Computed values

1. TaWN2 (11-20) [No. 156], 9.1 Å thick: vdW-DF2 (remark: doubtful: it includes the strain energy of another functional's geometry) surface energy γ 0.6 J/m²
2. ordered Ge0.5Si0.5O2 (1 0 0) [No. 12], 13.1 Å thick: DFT (r2SCAN) surface energy γ 1.9 J/m²